{"compound": "reaction Ru(cymene)* + O* → Ru* + cyclo[C(CH(CH3)2)CH(O)CHC(CH3)CHCH]* on Ru(0001)", "system": "cymene: p-cymene", "method": "harmonic transition-state theory on optB88-vdW//rev-vdW-DF2", "remark": "the same calculation in rev-vdW-DF2 missed its lab check on barriers; the saddle is only one stage's, and another may be higher; DFT didn't follow the whole path", "log10 k_fwd (s⁻¹ per site, unit coverages) at 200 °C": -10.7, "log10 k_fwd (s⁻¹ per site, unit coverages) at 300 °C": -6.8, "log10 k_fwd (s⁻¹ per site, unit coverages) at 400 °C": -4.0, "log10 of the reverse rate coefficient in s⁻¹ per surface site at 300 °C, for unit coverages of the reacting species": 5.9}
{"compound": "reaction Mo(PhEt)* + O* → Mo* + cyclo[C(CH2CH3)(O)CHCHCHCHCH]* on Mo(110)", "system": "PhEt: ethylbenzene", "method": "harmonic transition-state theory on r2SCAN+rVV10//rev-vdW-DF2", "remark": "the same calculation in rev-vdW-DF2 missed its lab check on barriers; the saddle is only one stage's, and another may be higher; the barrier may be far too high, as the path may not begin at the reactant's lowest pose; DFT didn't follow the whole path", "log10 k_fwd (s⁻¹ per site, unit coverages) at 200 °C": -20.2, "log10 k_fwd (s⁻¹ per site, unit coverages) at 300 °C": -14.5, "log10 k_fwd (s⁻¹ per site, unit coverages) at 400 °C": -10.5, "log10 of the reverse rate coefficient in s⁻¹ per surface site at 300 °C, for unit coverages of the reacting species": 2.7}
{"compound": "CF3CHO(ads) → CF3CO(ads) + H(ads) on the Rh(211) surface", "method": "harmonic transition-state theory on optB88-vdW//rev-vdW-DF2", "remark": "the same calculation in rev-vdW-DF2 missed its lab check on barriers", "log10(k_1/s⁻¹), forward step, T = 200 °C": 10.4, "log10(k_1/s⁻¹), forward step, T = 300 °C": 10.9, "log10(k_1/s⁻¹), forward step, T = 400 °C": 11.2, "log10 of the reverse rate coefficient in s⁻¹ per surface site at 300 °C, for unit coverages of the reacting species": 7.6, "log10 of the fraction of gas-phase collisions with the surface that lead to reaction at 300 °C": 0.0}
{"compound": "the reaction IrHF5* → IrF5* + H* on Ir(111)", "method": "harmonic transition-state theory on optB88-vdW//rev-vdW-DF2", "remark": "the same calculation in rev-vdW-DF2 missed its lab check on barriers", "log10(k_1/s⁻¹), forward step, T = 200 °C": 12.8, "log10(k_1/s⁻¹), forward step, T = 300 °C": 12.9, "log10(k_1/s⁻¹), forward step, T = 400 °C": 13.0, "log10 of the reverse rate coefficient in s⁻¹ per surface site at 300 °C, for unit coverages of the reacting species": 7.3}